- intermetallic MnCrGa (space group Fmm2, No. 42): RPA@r2SCAN mixing energy relative to Mn2Ga and Cr2Ga in the I4/mmm structure -17.75 meV per atom